r2SCAN meta-GGA predicts that WTcIr2 [Cmcm] has a density of electronic states at ε_F of 0.49 per eV per atom.
r2SCAN meta-GGA predicts that BaAg6Sn4 [P-6m2] has a density of electronic states at ε_F of 0.42 per eV per atom.
r2SCAN meta-GGA gives Zr3Co3Si [C2/m] a density of electronic states at ε_F of 0.60 per eV per atom.
r2SCAN meta-GGA predicts that DyPdGa [Pnma] has a density of electronic states at ε_F of 0.54 per eV per atom.